First-principles data

With vdW-DF-C09, we obtain for a neutral nitrogen-site vacancy (next to 3 Ge and 1 Sn) in Ge4 N8 Si1 Sn1 (F-43m) (28-atom host supercell, chemical potentials taken from the elemental phases) (remark: doubtful: it includes the strain energy of another functional's geometry) a formation energy E_f of 1.74 eV.
With HSE06, we obtain for a substitutional thallium impurity at the mercury site in Hg1 Mg3 Te6 Zn2 (P3m1) (1-in-4 replacement) (remark: doubtful: it includes the strain energy of another functional's geometry) a substitutional energy of 0.82 eV.
Calculations on the (010) Cd1 Hg1 Se3 Zn1 surface (Cm) (thickness t = 4.2 Å) with r²SCAN yield a surface energy per unit area of 0.25 J/m2.
Calculations on Ca1 Mg5 Se6 (C2/m) with HSE06 yield a theoretical band gap Eg of 3.04 eV.
With PBEsol, we obtain for neutral antisite iridium on the zinc sublattice in F6 Ir1 Zn1 (R-3) (32-atom host supercell, chemical potentials taken from the elemental phases) a formation energy E_f of 3.98 eV.
Calculations on a neutral interstitial lithium atom in Br6 Cd1 Cs1 Y1 (P312) (27-atom host supercell, chemical potentials taken from the elemental phases) with LDA (remark: doubtful: it includes the strain energy of another functional's geometry) yield a formation energy E_f of -0.75 eV.
With r²SCAN50, we obtain for Ca1 Ni2 O8 P2 (R-3) a theoretical widest band gap in the vicinity of the Fermi level of 10.57 eV, a theoretical energy gap between occupied and unoccupied states of 10.57 eV and a largest on-site spin moment of 1.842 Bohr magnetons.
Calculations on Mg1 Pd7 Te2 (I4/mmm) with TM yield a N(E) within ~0.4 eV of EF of 0.457 states/eV per atom.
With PBEsol, we obtain for the (10-10) surface of RhIn2 (P-62m) (19.2 Å film) a WF of 4.36 eV.
Calculations on the (100) Ca2 Hf1 O4 surface (Pbam) (thickness t = 14.2 Å) with mTASK yield an E_vac − E_VBM of 5.43 eV.
With HSE06, we obtain for Ca2 Cs1 H8 Rb3 (Amm2) an average distance from Rb to its 9 nearest neighbors of 3.153 angstrom.
Calculations on Al1 Ga1 In1 Sb3 (P3m1) with PET-OMat-S (machine-learned potential) yield a GH of 22.69 GPa, an E_Hill of 57.68 GPa, a C11 of 75.24 GPa, a C12 of 26.88 GPa, a C13 of 22.42 GPa and a C33 of 84.40 GPa.